First-principles data

1. WPd2 (Immm), neutral Pd-on-W antisite, 27-atom cell: rVV10 DOS within ~0.4 eV of E_F 0.666 states/eV per atom
2. trigonal NbTa2C3 (No. 164): HSE12s DOS within ~0.4 eV of E_F 0.253 states/eV per atom
3. tetragonal ZnRh9Mg2 (No. 123), Cu dopant on a Rh site (site 1 of 4), on 1 of 36 sublattice sites: r2SCAN+D3(BJ) DOS within ~0.4 eV of E_F 1.007 states/eV per atom
4. tetragonal GaPt6Ti (No. 123), Au dopant on a Pt site (next to 2 Ga, 8 Pt and 2 Ti), on 1 of 24 sublattice sites: PBEsol DOS within ~0.4 eV of E_F 0.450 states/eV per atom